{"compound": "beta-Si3N4", "space_group": "P63/m", "system": "started as P63/m", "method": "r2SCAN", "remark": "doubtful: it includes the strain energy of another functional's geometry", "ΔE relative to P31c [meV atom⁻¹]": -3.07}